Calculated properties

When a neutral lithium interstitial defect in ordered KBr0.5Cl0.5 in P4/mmm, tetragonal (32-atom cell, from the pure elements) is calculated with PET-OMat-S+D3(BJ) (machine-learned potential), the energy of formation is 0.45 eV. We ran DFT (PBEsol) on a neutral indium vacancy defect in CdZnIn4O8 in F-43m, cubic (28-atom cell, from the pure elements) (remark: doubtful) and found that its energy of formation is 8.54 eV. We ran PET-MAD-S 1.6 (machine-learned potential) on neutral antisite tungsten on the silver sublattice in W3Ag in Pm-3m, cubic (32-atom cell, W-rich) and found that its energy of formation is 2.50 eV. We ran MACE-MPA-0 (machine-learned potential) on a neutral Se vacancy in rock-salt SnSe in Fm-3m (32-atom cell, Se-rich) and found that its energy of formation is 1.83 eV. We ran DFT (LDA) on a neutral lithium interstitial defect in Y2O3 (yttrium oxide) in R-3c, rhombohedral (30-atom cell, Y-rich) and found that its energy of formation is 1.86 eV. We ran PET-OMat-S+D3(BJ) (machine-learned potential) on a neutral gallium vacancy defect (site 4 of 7) in ordered In0.125Ga0.875Se in P3m1, trigonal (48-atom cell, from the pure elements) and found that its energy of formation is 2.53 eV. When neutral antisite magnesium on the titanium sublattice in a sheet of MgTiO3 (magnesium titanate) (30-atom cell, from the pure elements) is calculated with SevenNet-l3i5 (machine-learned potential) (remark: doubtful), the energy of formation is 6.25 eV. When a neutral Si-on-Ti antisite (8-fold site) in Ti5Si3 in P63/mcm (32-atom cell, Si-rich) is calculated with DFT (PBE) (remark: doubtful: it includes the strain energy of another functional's geometry), the energy of formation is 0.25 eV. We ran MACE-MPA-0+D3(BJ) (machine-learned potential) on a neutral selenium vacancy defect (site 2 of 4) in ordered In0.25Ga0.75Se in P3m1, trigonal (32-atom cell, from the pure elements) and found that its energy of formation is 3.01 eV. We ran PET-OMAD-S (machine-learned potential) on a neutral monovacancy in fcc copper (27-atom cell, from the pure elements) and found that its energy of formation is 1.20 eV. Experiment gives Cu (fcc, Fm-3m) a vacancy formation energy of 1.24 eV (monovacancy, positron annihilation). We ran DFT (PBE) on a neutral tantalum vacancy defect in TiTaRu2 in P4/mmm, tetragonal (32-atom cell, from the pure elements) and found that its energy of formation is 1.00 eV. When neutral antisite gallium on the scandium sublattice (site 2 of 4) in GaSc2N3 in P3m1, trigonal (36-atom cell, from the pure elements) is calculated with r2SCAN+rVV10 (remark: doubtful: it includes the strain energy of another functional's geometry), the energy of formation is 2.96 eV.